PET-OMat-S (machine-learned potential) predicts that Cs2CdAsH (No. 11) has a Hill-averaged shear modulus GH of 6.96 GPa, a Hill-averaged Young's modulus of 17.81 GPa, a Poisson's ratio (Hill) of 0.279, a longitudinal sound velocity vl (polycrystalline) of 2.336 km s⁻¹, a speed of sound (shear waves, polycrystal) of 1.293 km s⁻¹ and a ΘD (elastic) of 129.6 K. MACE-MPA-0 (machine-learned potential) predicts that HfW2TaC4 (No. 12) has a Hill-averaged shear modulus GH of 160.1 GPa, a Hill-averaged Young's modulus of 415.8 GPa, a Poisson's ratio (Hill) of 0.298, a longitudinal sound velocity vl (polycrystalline) of 6.180 km s⁻¹, a speed of sound (shear waves, polycrystal) of 3.312 km s⁻¹ and a ΘD (elastic) of 494.8 K. MACE-MPA-0 (machine-learned potential) predicts that zirconium germanate (ZrGeO4) (No. 14) has a Hill-averaged shear modulus GH of 94.74 GPa, a Hill-averaged Young's modulus of 242.6 GPa, a Poisson's ratio (Hill) of 0.280, a longitudinal sound velocity vl (polycrystalline) of 7.503 km s⁻¹, a speed of sound (shear waves, polycrystal) of 4.145 km s⁻¹ and a ΘD (elastic) of 610.3 K. PET-OMat-S (machine-learned potential) gives Sc2Hf2CoIrCu2 (No. 115) a Hill-averaged shear modulus GH of 46.65 GPa, a Hill-averaged Young's modulus of 125.3 GPa, an elastic stiffness c11 of 204.1 GPa, an elastic stiffness c12 of 81.98 GPa, an elastic stiffness c13 of 112.2 GPa and an elastic stiffness c33 of 176.8 GPa. PET-MAD-S 1.6 (machine-learned potential) gives Hg2Mg3Te5 (No. 160) a Hill-averaged shear modulus GH of 10.84 GPa, a Hill-averaged Young's modulus of 29.60 GPa, an elastic stiffness c11 of 55.31 GPa, an elastic stiffness c12 of 29.71 GPa, an elastic stiffness c13 of 25.20 GPa and an elastic stiffness c33 of 59.84 GPa. PET-OMat-S (machine-learned potential) gives VCu2 (No. 71) a Hill-averaged shear modulus GH of 55.26 GPa, a Hill-averaged Young's modulus of 148.7 GPa, a highest zone-center phonon frequency of the computed cell of 282.7 cm^-1, a Poisson's ratio (Hill) of 0.346, a longitudinal sound velocity vl (polycrystalline) of 5.394 km s⁻¹ and a speed of sound (shear waves, polycrystal) of 2.620 km s⁻¹. SevenNet-l3i5 (machine-learned potential) predicts that HfTiRhAg3 (No. 99) has a Hill-averaged shear modulus GH of 24.27 GPa, a Hill-averaged Young's modulus of 68.30 GPa, an elastic stiffness c11 of 135.5 GPa, an elastic stiffness c12 of 132.5 GPa, an elastic stiffness c13 of 103.1 GPa and an elastic stiffness c33 of 157.9 GPa. r²SCAN predicts that magnesium tin nitride (MgSnN2) (No. 8) has a Hill-averaged shear modulus GH of 64.20 GPa, a Hill-averaged Young's modulus of 165.8 GPa, a Poisson's ratio (Hill) of 0.292, a longitudinal sound velocity vl (polycrystalline) of 6.556 km s⁻¹ and a speed of sound (shear waves, polycrystal) of 3.555 km s⁻¹. PET-OMat-S (machine-learned potential) predicts that Ag2Cu3PdSn2 (No. 6) has a Hill-averaged shear modulus GH of 26.98 GPa, a Hill-averaged Young's modulus of 73.96 GPa, a Poisson's ratio (Hill) of 0.370, a longitudinal sound velocity vl (polycrystalline) of 3.729 km s⁻¹, a speed of sound (shear waves, polycrystal) of 1.692 km s⁻¹ and a ΘD (elastic) of 223.0 K. MACE-MPA-0 (machine-learned potential) predicts that CrIr (P4/mmm) (on the lattice of VIr) has a Hill-averaged shear modulus GH of 157.1 GPa, a Hill-averaged Young's modulus of 367.8 GPa, an elastic stiffness c11 of 393.9 GPa, an elastic stiffness c12 of 28.50 GPa, an elastic stiffness c13 of 114.6 GPa and an elastic stiffness c33 of 380.4 GPa. EAM (force field) gives NiCu7 (No. 139) a Hill-averaged shear modulus GH of 54.07 GPa, a Hill-averaged Young's modulus of 143.2 GPa, an elastic stiffness c11 of 174.1 GPa, an elastic stiffness c12 of 116.9 GPa, an elastic stiffness c13 of 116.8 GPa and an elastic stiffness c33 of 173.7 GPa. SevenNet-0 (machine-learned potential) gives Nb2Cr2CN2 (No. 44) a Hill-averaged shear modulus GH of 48.91 GPa, a Hill-averaged Young's modulus of 137.5 GPa, a Poisson's ratio (Hill) of 0.405, a longitudinal sound velocity vl (polycrystalline) of 6.561 km s⁻¹, a speed of sound (shear waves, polycrystal) of 2.619 km s⁻¹ and a ΘD (elastic) of 397.5 K.